DFT results

compound & space group & case & theory & remark & result \\
\hline
La3Ni4P4O2 & I4/mmm & (001) surface, ending in half a plane of P over La & DFT (r2SCAN) & - & WF 5.15 eV \\
wurtzite gallium mononitride & - & B-for-Ga substitution adjacent to an O-for-N substitution & hybrid DFT (HSE06) & - & binding energy of the complex for Fermi energy at the valence band edge (positive = bound) 0.48 eV; binding energy of the complex for Fermi energy at mid-gap (positive = bound) 0.53 eV; binding energy of the complex for Fermi energy at the conduction band edge (positive = bound) 0.53 eV; binding energy of the complex for neutral defects (positive = bound) 0.53 eV \\
Ba$_4$Cu$_3$Ge$_{20}$ clathrate(110) surface & - & a half-occupied layer of BaCu termination above Ge & DFT (r2SCAN) & - & Δz of surface Ba (positive away from the slab center) -0.56 angstrom; Δz of surface Cu (positive away from the slab center) -1.56 angstrom \\
RhSbSe & P2$_1$3, no. 198 & Br-for-Se substitution, in the growth that favours it most & r2SCAN with HSE06 band edges & further charges may be stable & formation energy ΔE$_f$ with the Fermi level at the center of the bandgap 0.99 eV \\
Ni$_3$Sb$_4$O$_6$F$_6$(100) surface & I$\bar{4}$3m, no. 217 & a half-occupied layer of O$_2$F$_2$ termination above 2 Sb & r2SCAN+U & - & γ$_{surf}$ 0.56 J/m^2 \\
LaTa$_3$O$_9$ & Pnma, no. 62 & W-for-Ta substitution, site 4a at 0 0 0 & hybrid DFT (HSE06) & - & transition level ε(+/0) measured from the VBM 2.95 eV; transition level ε(+/0) measured down from the CBM 1.34 eV; transition level ε(0/-) measured from the VBM 3.49 eV; transition level ε(0/-) measured down from the CBM 0.81 eV; transition level ε(-/2-) measured from the VBM 4.14 eV; transition level ε(-/2-) measured down from the CBM 0.15 eV \\
Ge(Se$_{1-x}$O$_x$)$_2$ (x = 0.031) & I$\bar{4}$2d, no. 122 & random alloy & r2SCAN+rVV10 & - & ⟨d$_{NN}$(Ge–Se)⟩ 2.37 angstrom; ⟨d$_{NN}$(Ge–O)⟩ 1.79 angstrom \\
Li$_8$Ta$_2$O$_9$ & P$\bar{1}$, no. 2 & self-trapped hole & DFT (r2SCAN) & - & trapping energy E$_{trap}$ 0.93 eV; level energy relative to the VBM (E − E$_{VBM}$) 2.57 eV; energy cost of the lattice distortion 1.64 eV \\
YbFe$_2$Ge$_2$ & I4/mmm, no. 139 & - & DFT (r2SCAN) & - & magnetic moment per atom 1.03 μ_B/atom \\
rock-salt MgS & Fm-3m & interstitial H, in the growth that favours it most & r2SCAN with HSE06 band edges & - & defect formation energy ΔH$_D$,q (q = +1, E$_F$ = E$_V$) 0.25 eV; defect formation energy ΔH$_D$,q (q = -1, E$_F$ = E$_V$) 6.07 eV \\
WN$_2$ (tungsten dinitride) & Fd$\bar{3}$m, no. 227 & Nb-for-W substitution, in equilibrium with the phases into which the crystal would decompose & r2SCAN with HSE06 band edges & - & defect formation energy ΔH$_D$,q (q = +1, E$_F$ = E$_V$) 2.57 eV; defect formation energy ΔH$_D$,q (q = 0, E$_F$ = E$_V$) 2.05 eV; defect formation energy ΔH$_D$,q (q = -1, E$_F$ = E$_V$) 2.39 eV \\
FeAlO(PO$_4$) & P2$_1$/c, no. 14 & (010) face, O termination above AlO$_2$ & r2SCAN+U & - & Δz of surface O (positive away from the slab center) -0.40 angstrom \\
B-type terbium pyrosilicate(001) surface & - & O termination above O, O and Si, from the bulk band edges & hybrid DFT (HSE06) & 4f levels left out & electron affinity (EA) 1.63 eV \\
NaNpO2(CO3) & Pmn21 & (010) surface, ending in NaO2 over O & DFT (r2SCAN) & - & Np magnetic moment (topmost sites, within atomic spheres) 1.52 Bohr magnetons \\
SrMgF$_4$ (strontium magnesium tetrafluoride) & Cmc2$_1$, no. 36 & Li-for-Mg substitution, in the growth that favours it most & r2SCAN with HSE06 band edges & further charges may be stable & formation energy ΔE$_f$ with the Fermi level at the center of the bandgap -1.03 eV \\
delafossite CuInO2 & R-3m & (01-12) surface, ending in O over CuIn & DFT (r2SCAN) & - & scalar surface stress ½ Tr f (positive if tensile) 1.2 N/m \\